Simulation summary

r2SCAN-D4/SMD//B3LYP-D4 with no outer waters run on aqueous conversion of [VOCl2(H2O)3]⁺ (distorted octahedral, singlet) to [VOCl2(H2O)2]⁺ (square pyramidal, singlet), balanced by liquid water (remark: not checked against measurements) finished: standard Gibbs energy change at 25 °C = 20.1 kJ/mol
ωB97M-V/SMD//B3LYP-D4 with no outer waters run on aqueous conversion of [Fe(H3SiO4)(H2O)5]⁺ (octahedral, quintet, ligand bound by 1 O, protonated at O ×3) to [Fe(H3SiO4)(H2O)4]⁺ (trigonal bipyramidal, quintet, ligand bound by 1 O, protonated at O ×3), balanced by liquid water; ligand, in any protonation state: silicate (remark: not checked against measurements) finished: standard Gibbs energy change at 25 °C = 4.9 kJ/mol
PBE0-D3(BJ)/SMD//B3LYP-D4 with no outer waters run on aqueous conversion of [Cu(C6H4O2)(OH)(H2O)]⁻ (square planar, doublet, ligand bound by 2 phenolic O) to [Cu(C6H4O2)(OH)]⁻ (T-shaped, doublet, ligand bound by 2 phenolic O), balanced by liquid water; ligand, in any protonation state: catecholate (remark: not checked against measurements) finished: standard Gibbs energy change at 25 °C = 26.9 kJ/mol
ωB97M-V/SMD//B3LYP-D4 with no outer waters run on the aqueous conversion of [Al(C3H5O3)(H2O)4]²⁺ (octahedral, singlet, ligand bound by 1 alcohol OH and 1 carboxyl O, protonated at coordinated alcohol O) to [Al(C3H5O3)(H2O)5]²⁺ (octahedral, singlet, ligand bound by 1 carboxyl O, protonated at alcohol O), balanced by liquid water; ligand, in any protonation state: L-lactate (remark: not checked against measurements) finished: standard Gibbs energy change at 25 °C = 20.0 kJ/mol
ωB97M-V/SMD//B3LYP-D4 with 12 explicit outer waters and a learned potential's vibrations run on the aqueous conversion of [InF2(OH)(H2O)3] (octahedral, singlet) to [InF2(OH)(H2O)4] (pentagonal bipyramidal, singlet), balanced by liquid water (remark: not checked against measurements; unsure by about 10 kJ/mol) finished: standard Gibbs energy change at 25 °C = 29.0 kJ/mol
PBE0-D3(BJ)/SMD//B3LYP-D4 with no outer waters run on aqueous conversion of [In(HO2)(H2O)5]²⁺ (octahedral, singlet, ligand bound by 1 O, protonated at O) to [In(HO2)(H2O)6]²⁺ (capped octahedral, singlet, ligand bound by 1 O, protonated at O), balanced by liquid water; ligand, in any protonation state: peroxide (remark: not checked against measurements) finished: standard Gibbs energy change at 25 °C = 19.8 kJ/mol
PBE0-D3(BJ)/SMD//B3LYP-D4 with no outer waters run on the aqueous conversion of [Cu(C4H4O6)(H2O)3] (octahedral, doublet, ligand bound by 1 alcohol OH and 2 carboxyl O, protonated at alcohol O and coordinated alcohol O) to [Cu(C4H4O6)(H2O)4] (square pyramidal, doublet, ligand bound by 1 carboxyl O, protonated at alcohol O ×2), balanced by liquid water; ligand, in any protonation state: L-tartrate (remark: not checked against measurements) finished: standard Gibbs energy change at 25 °C = 12.6 kJ/mol
LC-ωPBE-D3(BJ)/SMD//B3LYP-D4 with no outer waters run on aqueous conversion of [Ti(SO4)2(H2O)4] (pentagonal bipyramidal, singlet, ligand bound by 3 sulfuryl O) to [Ti(SO4)2(H2O)4] (octahedral, singlet, ligand bound by 2 sulfuryl O), ligand, in any protonation state: sulfate (remark: not checked against measurements) finished: standard Gibbs energy change at 25 °C = -0.8 kJ/mol
r2SCAN-D4/SMD//B3LYP-D4 with no outer waters run on aqueous conversion of [WO2(C6H6O7)(OH)]⁻ (distorted octahedral, singlet, ligand bound by 1 alcohol O and 2 carboxyl O, protonated at carboxyl O ×2) to [WO(C6H5O7)(OH)2]⁻ (octahedral, singlet, ligand bound by 1 alcohol O and 2 carboxyl O, protonated at carboxyl O), balanced by liquid water; ligand, in any protonation state: citrate (remark: not checked against measurements) finished: standard Gibbs energy change at 25 °C = -11.7 kJ/mol
r2SCAN-D4/SMD//B3LYP-D4 with no outer waters run on aqueous conversion of [Bi(C2H3N3)(OH)(H2O)4]²⁺ (pentagonal pyramidal, singlet, ligand bound by 1 ring N, protonated at ring N) to [Bi(C2H3N3)(OH)(H2O)3]²⁺ (square pyramidal, singlet, ligand bound by 1 ring N, protonated at ring N), balanced by liquid water; ligand, in any protonation state: 1,2,4-triazole (remark: not checked against measurements) finished: standard Gibbs energy change at 25 °C = 0.3 kJ/mol
r2SCAN-D4/SMD//B3LYP-D4 with no outer waters run on the aqueous conversion of [Sb(C3H2O4)(OH)(H2O)] (seesaw, singlet, ligand bound by 2 carboxyl O) to [Sb(C3H3O4)(OH)2] (trigonal pyramidal, singlet, ligand bound by 1 carboxyl O, protonated at carboxyl O), balanced by liquid water; ligand, in any protonation state: malonate (remark: not checked against measurements) finished: standard Gibbs energy change at 25 °C = 5.3 kJ/mol
r2SCAN-D4/SMD//B3LYP-D4 with no outer waters run on aqueous conversion of [Ti(C2O4)2(OH)2]²⁻ (distorted octahedral, singlet, ligand bound by 4 carboxyl O) to [TiO(C2O4)2]²⁻ (square pyramidal, singlet, ligand bound by 4 carboxyl O), balanced by liquid water; ligand, in any protonation state: oxalate (remark: not checked against measurements) finished: standard Gibbs energy change at 25 °C = 20.9 kJ/mol
PBE0-D3(BJ)/SMD//B3LYP-D4 with no outer waters run on aqueous conversion of [MoO2Cl(OH)(H2O)2] (distorted octahedral, singlet) to [MoO2Cl(OH)] (tetrahedral, singlet), balanced by liquid water (remark: not checked against measurements) finished: standard Gibbs energy change at 25 °C = -3.1 kJ/mol
ωB97M-V/SMD//B3LYP-D4 with 12 explicit outer waters and a learned potential's vibrations run on aqueous conversion of [Ba(OH)2(H2O)5] (capped trigonal prismatic, singlet) to [Ba(OH)2(H2O)6] (dodecahedral, singlet), balanced by liquid water (remark: not checked against measurements; unsure by about 10 kJ/mol) finished: standard Gibbs energy change at 25 °C = 27.0 kJ/mol
ωB97M-V/SMD//B3LYP-D4 with no outer waters run on the aqueous conversion of [Sn(C5H7O2)(OH)3(H2O)] (distorted octahedral, singlet, ligand bound by 2 carbonyl O) to [Sn(C5H7O2)(OH)3] (trigonal bipyramidal, singlet, ligand bound by 2 carbonyl O), balanced by liquid water; ligand, in any protonation state: acetylacetonate (remark: not checked against measurements) finished: standard Gibbs energy change at 25 °C = 17.1 kJ/mol
r2SCAN-D4/SMD//B3LYP-D4 with no outer waters run on the aqueous conversion of [SbCl3(H2O)] (seesaw, singlet) to [SbCl3(H2O)2] (square pyramidal, singlet), balanced by liquid water (remark: not checked against measurements) finished: standard Gibbs energy change at 25 °C = 6.5 kJ/mol
ωB97M-V/SMD//B3LYP-D4 with no outer waters run on the aqueous conversion of [Sn(C2O4)(H2O)2] (distorted seesaw, singlet, ligand bound by 2 carboxyl O) to [Sn(C2O4)(H2O)3] (square pyramidal, singlet, ligand bound by 2 carboxyl O), balanced by liquid water; ligand, in any protonation state: oxalate (remark: not checked against measurements) finished: standard Gibbs energy change at 25 °C = 7.3 kJ/mol
r2SCAN-D4/SMD//B3LYP-D4 with no outer waters run on aqueous conversion of [Hg(C2H8N2)(H2O)3]²⁺ (distorted square pyramidal, singlet, ligand bound by 2 amine N) to [Hg(C2H9N2)(OH)(H2O)]²⁺ (T-shaped, singlet, ligand bound by 1 amine N, protonated at amine N), balanced by liquid water; ligand, in any protonation state: ethylenediamine (remark: not checked against measurements) finished: standard Gibbs energy change at 25 °C = -21.9 kJ/mol
r2SCAN-D4/SMD//B3LYP-D4 with no outer waters run on the aqueous conversion of [TiOF3(OH)]²⁻ (distorted square pyramidal, singlet) to [TiF3(OH)3]²⁻ (octahedral, singlet), balanced by liquid water (remark: not checked against measurements) finished: standard Gibbs energy change at 25 °C = 11.8 kJ/mol
LC-ωPBE-D3(BJ)/SMD//B3LYP-D4 with no outer waters run on the aqueous conversion of [Ge(C6H6O7)(OH)2(H2O)] (trigonal bipyramidal, singlet, ligand bound by 1 alcohol O and 1 carboxyl O, protonated at carboxyl O ×2) to [Ge(C6H7O7)(OH)3] (tetrahedral, singlet, ligand bound by 1 alcohol O, protonated at carboxyl O ×3), balanced by liquid water; ligand, in any protonation state: citrate (remark: not checked against measurements) finished: standard Gibbs energy change at 25 °C = 4.8 kJ/mol
LC-ωPBE-D3(BJ)/SMD//B3LYP-D4 with no outer waters run on aqueous conversion of [InF(H2O)5]²⁺ (octahedral, singlet) to [InF(H2O)7]²⁺ (dodecahedral, singlet), balanced by liquid water (remark: not checked against measurements) finished: standard Gibbs energy change at 25 °C = 49.9 kJ/mol
ωB97M-V/SMD//B3LYP-D4 with no outer waters run on aqueous conversion of [Ce(OH)4(H2O)2] (distorted octahedral, singlet) to [Ce(OH)4(H2O)3] (pentagonal bipyramidal, singlet), balanced by liquid water (remark: not checked against measurements) finished: standard Gibbs energy change at 25 °C = 19.3 kJ/mol
PBE0-D3(BJ)/SMD//B3LYP-D4 with no outer waters run on the aqueous conversion of [Y(HPO4)(H2O)8]⁺ (capped square antiprismatic, singlet, ligand bound by 1 phosphoryl O, protonated at phosphoryl O) to [Y(HPO4)(H2O)7]⁺ (square antiprismatic, singlet, ligand bound by 1 phosphoryl O, protonated at phosphoryl O), balanced by liquid water; ligand, in any protonation state: phosphate (remark: not checked against measurements) finished: standard Gibbs energy change at 25 °C = -13.4 kJ/mol
r2SCAN-D4/SMD//B3LYP-D4 with no outer waters run on the aqueous conversion of [In(C4H3O4)(OH)(H2O)4]⁺ (octahedral, singlet, ligand bound by 1 carboxyl O, protonated at carboxyl O) to [In(C4H3O4)(OH)(H2O)5]⁺ (pentagonal bipyramidal, singlet, ligand bound by 1 carboxyl O, protonated at carboxyl O), balanced by liquid water; ligand, in any protonation state: maleate (remark: not checked against measurements) finished: standard Gibbs energy change at 25 °C = 11.2 kJ/mol
LC-ωPBE-D3(BJ)/SMD//B3LYP-D4 with no outer waters run on the aqueous conversion of [NiF2(OH)(H2O)3]⁻ (distorted octahedral, triplet) to [NiF2(OH)(H2O)]⁻ (tetrahedral, triplet), balanced by liquid water (remark: not checked against measurements) finished: standard Gibbs energy change at 25 °C = -1.7 kJ/mol
LC-ωPBE-D3(BJ)/SMD//B3LYP-D4 with no outer waters run on the aqueous conversion of [Co(C2H4NO2)2(H2O)2] (octahedral, quartet, ligand bound by 2 amine N and 2 carboxyl O) to [Co(C2H4NO2)2(H2O)3] (octahedral, quartet, ligand bound by 2 amine N and 1 carboxyl O), balanced by liquid water; ligand, in any protonation state: glycinate (remark: not checked against measurements) finished: standard Gibbs energy change at 25 °C = 31.9 kJ/mol
ωB97M-V/SMD//B3LYP-D4 with no outer waters run on aqueous conversion of [Sn(OH)(H2O)3]⁺ (distorted seesaw, singlet) to [Sn(OH)(H2O)4]⁺ (square pyramidal, singlet), balanced by liquid water (remark: not checked against measurements) finished: standard Gibbs energy change at 25 °C = 10.8 kJ/mol
LC-ωPBE-D3(BJ)/SMD//B3LYP-D4 with no outer waters run on aqueous conversion of C6H8O7 (singlet, protonated at alcohol O and carboxyl O ×3) to C6H8O7 (singlet, closed by a hydrogen bond from an acidic OH to another of its oxygens, protonated at alcohol O and carboxyl O ×3), ligand, in any protonation state: citrate (remark: not checked against measurements) finished: standard Gibbs energy change at 25 °C = 2.2 kJ/mol
ωB97M-V/SMD//B3LYP-D4 with 12 explicit outer waters and a learned potential's vibrations run on the aqueous conversion of [Cu(C2H7NO)(OH)(H2O)2]⁺ (square pyramidal, doublet, ligand bound by 1 alcohol OH and 1 amine N, protonated at coordinated alcohol O) to [Cu(C2H6NO)(H2O)3]⁺ (square pyramidal, doublet, ligand bound by 1 alcohol O and 1 amine N), balanced by liquid water; ligand, in any protonation state: ethanolamine (remark: not checked against measurements; unsure by about 10 kJ/mol) finished: standard Gibbs energy change at 25 °C = 3.0 kJ/mol
PBE0-D3(BJ)/SMD//B3LYP-D4 with no outer waters run on aqueous conversion of [Sn(C2H4O7P2)(H2O)2]²⁻ (distorted seesaw, singlet, ligand bound by 2 phosphoryl O, protonated at alcohol O) to [Sn(C2H5O7P2)(OH)]²⁻ (trigonal pyramidal, singlet, ligand bound by 2 phosphoryl O, protonated at alcohol O and phosphoryl O), balanced by liquid water; ligand, in any protonation state: 1-hydroxyethane-1,1-diphosphonate (remark: not checked against measurements) finished: standard Gibbs energy change at 25 °C = -3.9 kJ/mol
ωB97M-V/SMD//B3LYP-D4 with 12 explicit outer waters and a learned potential's vibrations run on aqueous conversion of [Pb(C3H4N2)(H2O)3]²⁺ (seesaw, singlet, ligand bound by 1 ring N, protonated at ring N) to [Pb(C3H4N2)(H2O)5]²⁺ (pentagonal pyramidal, singlet, ligand bound by 1 ring N, protonated at ring N), balanced by liquid water; ligand, in any protonation state: imidazole (remark: not checked against measurements; unsure by about 10 kJ/mol) finished: standard Gibbs energy change at 25 °C = 28.0 kJ/mol
r2SCAN-D4/SMD//B3LYP-D4 with no outer waters run on aqueous conversion of [Hf(O2)(OH)4(H2O)]²⁻ (distorted pentagonal bipyramidal, singlet, ligand bound by 2 O) to [Hf(HO2)(OH)5]²⁻ (octahedral, singlet, ligand bound by 1 O, protonated at O), balanced by liquid water; ligand, in any protonation state: peroxide (remark: not checked against measurements) finished: standard Gibbs energy change at 25 °C = 4.0 kJ/mol